When amorphous Ge6Sb23Te22.7Se48.3 is calculated with a learned potential, the density is 5.121 g cm⁻³ and the atomic density is 31.000 atoms/nm³.

When amorphous 70.9La2O3·29.1HfO2 is calculated with r2SCAN+rVV10 (remark: a learned potential made the glass), the density is 6.83 g cm⁻³.

We ran r2SCAN+rVV10 on amorphous 87HfO2·13Nb2O5 (remark: a learned potential made the glass) and found that its density is 8.178 g cm⁻³, its Young's modulus is 129.428 GPa, its cation coordination number (mean) is 6.372, its mean bond length is 2.080 Å and its ΔE_form is -3.496 eV per atom.

When amorphous 52.7Al2O3·26ZrO2·21.4MgO is calculated with r2SCAN+rVV10 (remark: a learned potential made the glass), the density is 3.611 g cm⁻³, the Young's modulus is 136.663 GPa, the cation coordination number (mean) is 4.860, the mean bond length is 1.906 Å and the ΔE_form is -3.265 eV per atom.

When amorphous As30Te59Se11 is calculated with r2SCAN+rVV10 (remark: a learned potential made the glass), the density is 5.35 g cm⁻³.

When amorphous aluminum silicon tantalum oxynitride (Si/(Al+Si+Ta) = 0.42, Ta/(Al+Si+Ta) = 0.11, N/(N+O) = 0.14) is calculated with a learned potential, the density is 3.315 g cm⁻³, the atomic density is 75.843 atoms/nm³ and the mean coordination number (CN) of cations is 4.259.

We ran r2SCAN+rVV10 on amorphous 78SiO2·22B2O3 (remark: a learned potential made the glass) and found that its density is 2.083 g cm⁻³, its Young's modulus is 44.232 GPa, its cation coordination number (mean) is 3.627, its mean bond length is 1.545 Å and its ΔE_form is -2.820 eV per atom.

When amorphous 29.9Ga2O3·48.1ZnO·22.1WO3 is calculated with r2SCAN+rVV10 (remark: a learned potential made the glass), the density is 5.66 g cm⁻³.